Simulation summary

Zr3GeO [Cmcm], (100) face, 7.0 Å thick by r2SCAN meta-GGA → average nearest-neighbor distance 2.322 Å, film thickness measured between the outermost atomic centers 5.633 Å, minimum atomic pair distance r_min 2.182 Å
Mg2SiO4 [Fddd], (010) face, 11.6 Å thick by HSE06 hybrid DFT → average nearest-neighbor distance 1.728 Å, film thickness measured between the outermost atomic centers 11.11 Å, minimum atomic pair distance r_min 1.601 Å
NaMg2AlS4 [I-42m], (100) face, 9.0 Å thick by HSE06 hybrid DFT → average nearest-neighbor distance 2.348 Å, film thickness measured between the outermost atomic centers 8.694 Å, minimum atomic pair distance r_min 2.197 Å
Ta3NbMo2 [P4/mmm], (110) surface, 6.8 Å film by r2SCAN meta-GGA → average nearest-neighbor distance 2.752 Å, film thickness measured between the outermost atomic centers 4.651 Å, minimum atomic pair distance r_min 2.708 Å